Calculated properties

Task: estimate the DFT (r2SCAN) result for an O atom (bonded to 2 In and 1 Zn; to 2 In and 2 Zn without the defect; 2.53 Å from the defect) at interstitial H (charge -1; as H on metal; nearest metals Ga at 1.6 Å, Zn at 1.7 Å, In at 2.9 Å, Zn at 3.0 Å and Zn at 3.5 Å) in InGaZnO4 with an amorphous structure (remark: such values missed their lab check; a learned potential made the glass; usually not the lowest form at this charge; includes a lasting rearrangement of the glass).
Answer: oxygen-17 quadrupolar coupling C_Q 3.98 MHz and ηQ 0.28